Computed values

Q: What does TASK give for oxygen vacancy with 2 incorporated hydrogen atoms near the interface of amorphous HfO₂ on amorphous In₂O₃ (1.0 Å into the amorphous HfO2 from interface 1) (remark: one site in one model; shallow levels aren't counted; the passivant doesn't stay bonded at the defect)?
A: The stable charge with the Fermi level at the VBM of amorphous In2O3 is 4 e and the stable charge with the Fermi level at the CBM of amorphous In2O3 is 2 e.